formula	symmetry	case	method	result
Pd3Pt3Ge8	P2/m	P2/m order with 100% unlike pairs	r²SCAN	lattice constant a 6.852 Å; lattice constant b 3.975 Å; lattice constant c 9.292 Å; density 10.06 g/cm³; mean distance to the nearest neighbour 2.546 Å; β of the conventional cell 104.3 °
RaCrS2	P4/nmm	+1.5% biaxial strain in the (001) plane	PBEsol	lattice constant a 4.667 Å; lattice constant c 9.051 Å; density 5.765 g/cm³; mean distance to the nearest neighbour 2.585 Å; shortest distance from Ra to its first shell of neighbours 3.164 Å; longest distance from Ra to its first shell of neighbours 3.868 Å
Eu2MgZnAl6	C222	+1.5% biaxial strain in the (100) plane	PBEsol	lattice constant a 5.991 Å; lattice constant b 11.53 Å; lattice constant c 6.141 Å; density 4.351 g/cm³; mean distance to the nearest neighbour 2.737 Å; shortest distance from Zn to its first shell of neighbours 2.606 Å
Y8Pd	P-62m	-0.8% biaxial strain in the (0001) plane	r²SCAN	lattice constant a 9.134 Å; lattice constant c 3.766 Å; density 4.991 g/cm³; mean distance to the nearest neighbour 3.177 Å; shortest distance from Y to its first shell of neighbours 2.919 Å; longest distance from Y to its first shell of neighbours 3.808 Å
Sr3Pb3N2Bi2	P-3m1	at 1 GPa	r²SCAN	lattice constant a 7.109 Å; lattice constant c 12.57 Å; density 8.035 g/cm³; mean distance to the nearest neighbour 2.679 Å; shortest distance from Sr to its first shell of neighbours 2.512 Å; longest distance from Sr to its first shell of neighbours 2.577 Å
W3MoCu2Al10	P4/mmm	+1% biaxial strain in the (001) plane	r²SCAN	lattice constant a 5.366 Å; lattice constant c 8.162 Å; density 7.378 g/cm³; mean distance to the nearest neighbour 2.683 Å; shortest distance from Cu to its first shell of neighbours 2.683 Å; longest distance from Cu to its first shell of neighbours 2.720 Å
LiCrO2	C2/m	+1.5% biaxial strain in the (001) plane	PBEsol	lattice constant a 4.926 Å; lattice constant b 2.948 Å; lattice constant c 5.041 Å; density 4.362 g/cm³; mean distance to the nearest neighbour 2.011 Å; shortest distance from O to its first shell of neighbours 1.991 Å
Fe5Pt2PdNi2	P4/mmm	-	PBEsol	lattice constant a 2.622 Å; lattice constant c 18.00 Å; density 11.98 g/cm³; mean distance to the nearest neighbour 2.539 Å
TiPt3Au2	Cmmm	-	r²SCAN	lattice constant a 4.017 Å; lattice constant b 12.14 Å; lattice constant c 3.903 Å; density 17.92 g/cm³; mean distance to the nearest neighbour 2.760 Å
CsEuTe2	P63/mmc	-1.2% uniaxial strain along [0001]	PBEsol	lattice constant a 4.623 Å; lattice constant c 17.24 Å; density 5.622 g/cm³; mean distance to the nearest neighbour 3.299 Å; shortest distance from Cs to its first shell of neighbours 3.757 Å; longest distance from Cs to its first shell of neighbours 3.757 Å
Pt5CuP	P4/mmm	-0.75% biaxial strain in the (001) plane	r²SCAN	lattice constant a 3.843 Å; lattice constant c 6.998 Å; density 17.19 g/cm³; mean distance to the nearest neighbour 2.507 Å; shortest distance from Cu to its first shell of neighbours 2.717 Å; longest distance from Cu to its first shell of neighbours 2.791 Å
MnPdNi	C2/m	-	r²SCAN	lattice constant a 9.422 Å; lattice constant b 2.824 Å; lattice constant c 6.387 Å; density 9.108 g/cm³; mean distance to the nearest neighbour 2.535 Å; β of the conventional cell 109.2 °